Simulation summary

With hybrid DFT (HSE06), we obtain for the Ta interstitial (Ta_i) in tetragonal MgZnSe2 [P-4m2] (atomically ordered alloy) (remark: a lower state may be missing; this method missed its lab check) a highest stable charge of 3 e and a lowest stable charge of 0.00 e.
Calculations on an O atom (bonded to 3 Ga at 1.85 to 1.90 Å) (the lower in coupling of 2 such) in amorphous Ga-Zn oxide (Ga:Zn = 5:1) (defect-free, quenched sample 3) with DFT (r2SCAN) (remark: such values missed their lab check; a learned potential made the glass) yield a quadrupole coupling C_Q of ¹⁷O of 5.04 MHz and a field-gradient asymmetry η of 0.51.
With hybrid DFT (HSE06), we obtain for Cu on Ga's site in GaAl3P4 [P-43m] (an ordered alloy) (remark: less sure for a partly filled d or f shell; this method missed its lab check) a transition level above valence band (0/-1) of 0.63 eV, a transition level below conduction band (0/-1) of 1.67 eV, a transition level above valence band (-1/-2) of 1.21 eV and a transition level below conduction band (-1/-2) of 1.10 eV.
With hybrid DFT (HSE06), we obtain for a Hg-on-Al substitution (Hg_Al) in α-aluminium oxide [R-3c] (charge +1, spin 1, about C3 symmetry, nucleus: Al with 6 O at 1.83 to 2.03 Å, 2.82 Å from the atom with the most spin) (remark: the isotropic part lacks core polarization) a principal ²⁷Al hyperfine value (smallest in size) of -5.10 MHz, a principal ²⁷Al hyperfine value (middle in size) of -5.79 MHz and a principal ²⁷Al hyperfine value (largest in size) of -5.79 MHz.